Calculated properties

According to LDA, cubic CdH₆IrNa [F-43m, #216] (remark: doubtful: it includes the strain energy of another functional's geometry) has a formation energy of -0.32 eV/atom.

At the r²SCAN+D3(BJ) level, monoclinic Ca₂O₇Sb₂ [C2/m, #12] (remark: doubtful: it includes the strain energy of another functional's geometry) shows a formation energy of -2.22 eV/atom.